Simulation summary

At the revPBE level, the platinum(IV) sulfide(001) surface (#58) (5.5 Å thick film) shows a density of states within about 0.2 eV of the Fermi energy of 0.672 states/eV per atom.

According to DFT (PBE), the (101) surface of L10 NiCu (P4/mmm) (10.0 Å film) (remark: doubtful) has a density of states within about 0.2 eV of the Fermi energy of 1.273 states/eV per atom.